First-principles data

[r²SCAN+rVV10] wurtzite-structure Al0.83Sc0.17N with 12.5% of its cation sites occupied by In, stress-free, one quasi-random Al34Sc8In6N48 cell (remark: this method missed its lab check): basal-plane high-frequency permittivity ε∞,11, 3 ∥ c = 4.88, extraordinary component of the high-frequency dielectric tensor, E ∥ c = 5.09
[PBEsol] wurtzite-structure ZnO with 50% of its cation sites occupied by Be, stress-free, one quasi-random Zn24Be24O48 cell (remark: the same calculation in r2SCAN+rVV10 missed its lab check): basal-plane high-frequency permittivity ε∞,11, 3 ∥ c = 3.85, extraordinary component of the high-frequency dielectric tensor, E ∥ c = 3.94
[PBEsol] wurtzite AlN with Zn on 25% of the cation sites and Ta on 12.5% of the cation sites, stress-free, one quasi-random Al30Zn12Ta6N48 cell (remark: the same calculation in r2SCAN+rVV10 missed its lab check): basal-plane high-frequency permittivity ε∞,11, 3 ∥ c = 5.69, extraordinary component of the high-frequency dielectric tensor, E ∥ c = 6.20
[PBEsol] wurtzite AlN with Be on 8.33% of the cation sites and Hf on 8.33% of the cation sites, stress-free, one quasi-random Al40Be4Hf4N48 cell (remark: the same calculation in r2SCAN+rVV10 missed its lab check): basal-plane high-frequency permittivity ε∞,11, 3 ∥ c = 4.94, extraordinary component of the high-frequency dielectric tensor, E ∥ c = 5.25
[HSE06] wurtzite Al0.67Sc0.33N doped with Mg on 6.25% of cation sites and charge-compensated by vacancies on 2.08% of the N sites, stress-free, one quasi-random Al29Sc16Mg3N47 cell (remark: the same calculation in r2SCAN+rVV10 missed its lab check): basal-plane high-frequency permittivity ε∞,11, 3 ∥ c = 4.77, extraordinary component of the high-frequency dielectric tensor, E ∥ c = 5.02
[HSE06] wurtzite GaN with Be on 8.33% of the cation sites and Zr on 8.33% of the cation sites, stress-free, one quasi-random Ga40Be4Zr4N48 cell (remark: the same calculation in r2SCAN+rVV10 missed its lab check): basal-plane high-frequency permittivity ε∞,11, 3 ∥ c = 5.31, extraordinary component of the high-frequency dielectric tensor, E ∥ c = 5.48
[PBEsol] wurtzite-structure ZnO with 50% of its cation sites occupied by Mg, (0001) film at -3% biaxial strain, one quasi-random Zn24Mg24O48 cell (remark: the same calculation in r2SCAN+rVV10 missed its lab check): basal-plane high-frequency permittivity ε∞,11, 3 ∥ c = 3.73, extraordinary component of the high-frequency dielectric tensor, E ∥ c = 3.87
[LDA] wurtzite-structure Al0.67Sc0.33N with 8.33% of its cation sites occupied by Ga, (0001) film at +2% biaxial strain, one quasi-random Al28Sc16Ga4N48 cell (remark: the same calculation in r2SCAN+rVV10 missed its lab check): basal-plane high-frequency permittivity ε∞,11, 3 ∥ c = 5.52, extraordinary component of the high-frequency dielectric tensor, E ∥ c = 5.88
[HSE06] lithium- and phosphorus-codoped wurtzite GaN, with 4.17% and 4.17% of cation sites occupied, respectively, stress-free, one quasi-random Ga44Li2P2N48 cell (remark: the same calculation in r2SCAN+rVV10 missed its lab check): basal-plane high-frequency permittivity ε∞,11, 3 ∥ c = 5.03, extraordinary component of the high-frequency dielectric tensor, E ∥ c = 5.16
[PBEsol] ZnO (wurtzite, [V_O] = 6.25% of O sites, uncompensated), stress-free, Zn48O45 cell (remark: the same calculation in r2SCAN+rVV10 missed its lab check): basal-plane high-frequency permittivity ε∞,11, 3 ∥ c = 5.14, extraordinary component of the high-frequency dielectric tensor, E ∥ c = 5.26
[PBEsol] wurtzite Al0.75Sc0.25N with Ga on 16.7% of the cation sites, (0001) film at 0% biaxial strain, one quasi-random Al28Sc12Ga8N48 cell (remark: the same calculation in r2SCAN+rVV10 missed its lab check): basal-plane high-frequency permittivity ε∞,11, 3 ∥ c = 5.40, extraordinary component of the high-frequency dielectric tensor, E ∥ c = 5.66
[LDA] wurtzite GaN doped with Zn on 6.25% of cation sites and charge-compensated by vacancies on 2.08% of the N sites, stress-free, one quasi-random Ga45Zn3N47 cell (remark: the same calculation in r2SCAN+rVV10 missed its lab check): basal-plane high-frequency permittivity ε∞,11, 3 ∥ c = 6.03, extraordinary component of the high-frequency dielectric tensor, E ∥ c = 6.21
[r²SCAN] wurtzite-structure GaN with 33.3% of its cation sites occupied by Gd, (0001) film at -2% biaxial strain, one quasi-random Ga32Gd16N48 cell (remark: the same calculation in r2SCAN+rVV10 missed its lab check): basal-plane high-frequency permittivity ε∞,11, 3 ∥ c = 6.20, extraordinary component of the high-frequency dielectric tensor, E ∥ c = 6.28
[r²SCAN+rVV10] zinc- and hafnium-codoped wurtzite AlN, with 8.33% and 8.33% of cation sites occupied, respectively, (0001) film at -1% biaxial strain, one quasi-random Al40Zn4Hf4N48 cell (remark: this method missed its lab check): basal-plane high-frequency permittivity ε∞,11, 3 ∥ c = 4.60, extraordinary component of the high-frequency dielectric tensor, E ∥ c = 4.89
[r²SCAN] calcium- and silicon-codoped wurtzite AlN, with 16.7% and 16.7% of cation sites occupied, respectively, (0001) film at -3% biaxial strain, one quasi-random Al32Ca8Si8N48 cell (remark: the same calculation in r2SCAN+rVV10 missed its lab check): basal-plane high-frequency permittivity ε∞,11, 3 ∥ c = 4.43, extraordinary component of the high-frequency dielectric tensor, E ∥ c = 4.63
[r²SCAN] wurtzite AlN with Sc on 50% of the cation sites, (0001) film at -1% biaxial strain, one quasi-random Al24Sc24N48 cell (remark: the same calculation in r2SCAN+rVV10 missed its lab check): basal-plane high-frequency permittivity ε∞,11, 3 ∥ c = 5.28, extraordinary component of the high-frequency dielectric tensor, E ∥ c = 5.59
[LDA] wurtzite GaN with Ca on 6.25% of the cation sites and compensating vacancies on 2.08% of the N sites, stress-free, one quasi-random Ga45Ca3N47 cell (remark: the same calculation in r2SCAN+rVV10 missed its lab check): basal-plane high-frequency permittivity ε∞,11, 3 ∥ c = 6.08, extraordinary component of the high-frequency dielectric tensor, E ∥ c = 6.22
[r²SCAN] calcium- and zirconium-codoped wurtzite AlN, with 16.7% and 16.7% of cation sites occupied, respectively, (0001) film at +1% biaxial strain, one quasi-random Al32Ca8Zr8N48 cell (remark: the same calculation in r2SCAN+rVV10 missed its lab check): basal-plane high-frequency permittivity ε∞,11, 3 ∥ c = 5.09, extraordinary component of the high-frequency dielectric tensor, E ∥ c = 5.25
[LDA] lithium- and silicon-codoped wurtzite AlN, with 4.17% and 8.33% of cation sites occupied, respectively, stress-free, one quasi-random Al42Si4Li2N48 cell (remark: the same calculation in r2SCAN+rVV10 missed its lab check): basal-plane high-frequency permittivity ε∞,11, 3 ∥ c = 4.48, extraordinary component of the high-frequency dielectric tensor, E ∥ c = 4.69
[PBEsol] lithium- and yttrium-codoped wurtzite ZnO, with 4.17% and 4.17% of cation sites occupied, respectively, stress-free, one quasi-random Zn44Li2Y2O48 cell (remark: the same calculation in r2SCAN+rVV10 missed its lab check): basal-plane high-frequency permittivity ε∞,11, 3 ∥ c = 4.90, extraordinary component of the high-frequency dielectric tensor, E ∥ c = 4.97
[LDA] calcium- and titanium-codoped wurtzite GaN, with 16.7% and 16.7% of cation sites occupied, respectively, (0001) film at 0% biaxial strain, one quasi-random Ga32Ca8Ti8N48 cell (remark: the same calculation in r2SCAN+rVV10 missed its lab check): basal-plane high-frequency permittivity ε∞,11, 3 ∥ c = 6.51, extraordinary component of the high-frequency dielectric tensor, E ∥ c = 6.69
[PBEsol] strontium- and silicon-codoped wurtzite GaN, with 8.33% and 8.33% of cation sites occupied, respectively, stress-free, one quasi-random Ga40Sr4Si4N48 cell (remark: the same calculation in r2SCAN+rVV10 missed its lab check): basal-plane high-frequency permittivity ε∞,11, 3 ∥ c = 6.03, extraordinary component of the high-frequency dielectric tensor, E ∥ c = 6.23
[PBEsol] wurtzite-structure ZnO with 25% of its cation sites occupied by Cd, (0001) film at +3% biaxial strain, one quasi-random Zn36Cd12O48 cell (remark: the same calculation in r2SCAN+rVV10 missed its lab check; the gap is narrow, which makes responses unsure): basal-plane high-frequency permittivity ε∞,11, 3 ∥ c = 6.70, extraordinary component of the high-frequency dielectric tensor, E ∥ c = 6.30
[LDA] zinc- and niobium-codoped wurtzite GaN, with 4.17% and 2.08% of cation sites occupied, respectively, stress-free, one quasi-random Ga45Zn2NbN48 cell (remark: the same calculation in r2SCAN+rVV10 missed its lab check): basal-plane high-frequency permittivity ε∞,11, 3 ∥ c = 5.85, extraordinary component of the high-frequency dielectric tensor, E ∥ c = 6.07
[HSE06] wurtzite-structure Al0.67Sc0.33N with 2.08% of its cation sites occupied by Gd, stress-free, one quasi-random Al31Sc16GdN48 cell (remark: the same calculation in r2SCAN+rVV10 missed its lab check): basal-plane high-frequency permittivity ε∞,11, 3 ∥ c = 4.81, extraordinary component of the high-frequency dielectric tensor, E ∥ c = 5.01
[LDA] zinc- and zirconium-codoped wurtzite GaN, with 16.7% and 16.7% of cation sites occupied, respectively, stress-free, one quasi-random Ga32Zn8Zr8N48 cell (remark: the same calculation in r2SCAN+rVV10 missed its lab check): basal-plane high-frequency permittivity ε∞,11, 3 ∥ c = 6.58, extraordinary component of the high-frequency dielectric tensor, E ∥ c = 6.76
[r²SCAN+rVV10] zinc- and silicon-codoped wurtzite GaN, with 8.33% and 8.33% of cation sites occupied, respectively, (0001) film at 0% biaxial strain, one quasi-random Ga40Zn4Si4N48 cell (remark: this method missed its lab check): basal-plane high-frequency permittivity ε∞,11, 3 ∥ c = 5.35, extraordinary component of the high-frequency dielectric tensor, E ∥ c = 5.54
[HSE06] wurtzite-structure ZnO with 50% of its cation sites occupied by Mg, stress-free, one quasi-random Zn24Mg24O48 cell (remark: the same calculation in r2SCAN+rVV10 missed its lab check): basal-plane high-frequency permittivity ε∞,11, 3 ∥ c = 3.17, extraordinary component of the high-frequency dielectric tensor, E ∥ c = 3.22
[r²SCAN] wurtzite GaN with As on 2.08% of the anion sites, stress-free, Ga48N47As cell (remark: the same calculation in r2SCAN+rVV10 missed its lab check): basal-plane high-frequency permittivity ε∞,11, 3 ∥ c = 5.53, extraordinary component of the high-frequency dielectric tensor, E ∥ c = 5.71
[r²SCAN] lithium- and phosphorus-codoped wurtzite AlN, with 16.7% and 16.7% of cation sites occupied, respectively, stress-free, one quasi-random Al32Li8P8N48 cell (remark: the same calculation in r2SCAN+rVV10 missed its lab check): basal-plane high-frequency permittivity ε∞,11, 3 ∥ c = 4.47, extraordinary component of the high-frequency dielectric tensor, E ∥ c = 4.66
[HSE06] wurtzite Al0.75Sc0.25N with Be on 4.17% of the cation sites and O on 4.17% of the anion sites, stress-free, one quasi-random Al34Sc12Be2N46O2 cell (remark: the same calculation in r2SCAN+rVV10 missed its lab check): basal-plane high-frequency permittivity ε∞,11, 3 ∥ c = 4.52, extraordinary component of the high-frequency dielectric tensor, E ∥ c = 4.73
[r²SCAN+rVV10] wurtzite Al0.75Sc0.25N with Ca on 8.33% of the cation sites and Zr on 8.33% of the cation sites, stress-free, one quasi-random Al28Sc12Zr4Ca4N48 cell (remark: this method missed its lab check): basal-plane high-frequency permittivity ε∞,11, 3 ∥ c = 5.22, extraordinary component of the high-frequency dielectric tensor, E ∥ c = 5.46